DFT results

Fe2Co5Al in Pbam, No. 55
functional: r2SCAN
maximum local magnetic moment: 2.97 μB
volume magnetization μ0M: 1.78 T
magnitude of the spin polarization at the Fermi level: 46 %
magnetic energy difference ΔE = E_other − EFM (lowest-energy other order): 140 meV per magnetic atom

Mn4Fe3In2 in P-1, No. 2
functional: r2SCAN
maximum local magnetic moment: 3.83 μB
volume magnetization μ0M: 0.00 T
magnitude of the spin polarization at the Fermi level: 0.00 %
magnetic energy difference ΔE = E_other − EFM (lowest-energy other order): -22 meV per magnetic atom